DFT results

r2SCAN+D3(BJ) predicts that a 2D sheet of hexagonal GaTe (2 monolayers) has an IP of 5.12 eV. When GaTe (C2/m) is measured, the ionisation energy is 4.95 eV.
DFT-LDA gives a sheet of MnBi2Te4 (space group R-3m) (2 layers) a conduction-band effective mass of 0.73 m_e.
DFT (PBEsol) gives P substituting for Si (next to 1 Ge and 3 Si) in Ge2Si3 (space group Cm) (1 in 18) a calculated largest eigenvalue gap in the neighborhood of the Fermi level of 0.249 eV and a calculated energy of the lowest unoccupied state relative to the highest occupied state of 0.000 eV.
optB88-vdW gives the (100) surface of Y2Pd2Pb (space group P4/mbm) (11.6 Å film) a density of states within about 0.2 eV of the Fermi energy of 0.542 states/eV per atom.
HSE06@PBE predicts that the (100) surface of HfGeO4 (space group I-4m2) (7.7 Å film) has a calculated energy band gap of 4.46 eV.
EAM (force field) predicts that the (10-11) face of trigonal NiFe2 (space group P-3m1, trigonal) (slab thickness = 5.9 Å) has a surface energy of 1.56 J m⁻².
DFT (PBEsol) gives Be3Mg (space group P-6m2) a calculated energy band gap of 0.00 eV.
DFT (PBEsol) gives the (110) surface of TiVC2 (space group P4/mmm) (4.2 Å film) a vacuum work function of 3.84 eV.